Simulation summary

crystal & system & method & remark & result \\
\hline
gallium zinc oxide (amorphous, 1 Ga per 5 Zn) & Zn atom (bonded to 4 O; to 3 O without the defect; 2.53 Å from the defect) at interstitial H (charge -1; as a hydroxyl; nearest metals Zn at 2.4 Å, Zn at 2.5 Å, Zn at 2.5 Å, Zn at 2.6 Å and Ga at 2.8 Å) & LAK on r²SCAN geometries & such values missed their lab check; a learned potential made the glass; metals trap two of the electrons, and in HSE06 such forms are almost never as stable as charge +1; includes a lasting rearrangement of the glass & electric quadrupole interaction constant C_Q(⁶⁷Zn) 25.2 MHz \\
indium zinc oxide (amorphous, 1 In per 5 Zn) & Zn atom (bonded to 4 O; 3.74 Å from the defect) at interstitial H (charge +1; as a hydroxyl; nearest metals Zn at 2.3 Å, Zn at 2.4 Å, Zn at 2.5 Å, Zn at 2.6 Å and Zn at 3.1 Å) & HSE06 on r²SCAN geometries & such values missed their lab check; a learned potential made the glass & electric quadrupole interaction constant C_Q(⁶⁷Zn) 15.9 MHz \\
amorphous Ga-Zn oxide (Ga:Zn = 1:1) & Zn atom (bonded to 4 O; 2.99 Å from the defect) at interstitial H (charge +1; as a hydroxyl; nearest metals Zn at 2.4 Å, Ga at 2.4 Å, Zn at 2.4 Å, Ga at 2.6 Å and Zn at 3.0 Å) & r²SCAN & such values missed their lab check; a learned potential made the glass & electric quadrupole interaction constant C_Q(⁶⁷Zn) 5.4 MHz; EFG tensor asymmetry 0.80 \\
amorphous phase of In-Ga-Zn-O with 2:1:3 cation stoichiometry & Zn atom (bonded to 5 O; 2.85 Å from the defect) at an O vacancy holding two H (charge +2; as one H on metal and a hydroxyl; the missing O was bonded to 3 In and 1 Zn; nearest metals In at 2.1 Å, In at 2.1 Å, Zn at 2.5 Å, In at 2.6 Å and Zn at 3.2 Å) & r²SCAN & such values missed their lab check; a learned potential made the glass & electric quadrupole interaction constant C_Q(⁶⁷Zn) -28.1 MHz; EFG tensor asymmetry 0.70 \\
amorphous phase of In-Ga-Zn-O with 1:3:6 cation stoichiometry & Zn atom (bonded to 4 O; 3.92 Å from the defect) at an O vacancy with one H 2.5 Å away (charge -1; as H on metal; the missing O was bonded to 1 Ga and 2 Zn; the metals nearest to the vacant site are Zn at 1.3 Å, Ga at 1.7 Å, Ga at 2.8 Å, Zn at 2.9 Å and Zn at 3.4 Å) & LAK on r²SCAN geometries & such values missed their lab check; a learned potential made the glass; metals trap two of the electrons, and in HSE06 such forms are almost never as stable as charge +1 & electric quadrupole interaction constant C_Q(⁶⁷Zn) -18.6 MHz \\
amorphous Ga-Zn oxide (Ga:Zn = 1:2) & Zn atom (bonded to 4 O; 3.32 Å from the defect) at an O vacancy holding one H (charge -1; as H on metal; the missing O was bonded to 3 Ga; nearest metals Ga at 1.5 Å, Ga at 1.9 Å, Ga at 2.0 Å, Zn at 2.5 Å and Zn at 3.4 Å) & r²SCAN & such values missed their lab check; a learned potential made the glass; it may ionize in a larger cell; metals trap two of the electrons, and in HSE06 such forms are almost never as stable as charge +1 & electric quadrupole interaction constant C_Q(⁶⁷Zn) 17.3 MHz; EFG tensor asymmetry 0.42 \\